formula; case; functional; remark; C_Q(¹⁷O) [MHz]
amorphous InGaZnO4 (cooled at 270 K/ps); O atom (bonded to 1 In and 2 Ga at 1.83 to 2.18 Å), defect-free, quenched sample 4; r2SCAN with semicore states; "such values missed their lab check; a learned potential made the glass"; 4.65